Formula & Space group & Theory & Crystal density [g cm⁻³] & a [Å] & c lattice constant [Å] & Average nearest-neighbor distance at the 4-coordinate V site [Å] \\
\hline
HfVO4 & P-4m2 & PBE & 7.800 & 3.476 & 5.170 & 1.952 \\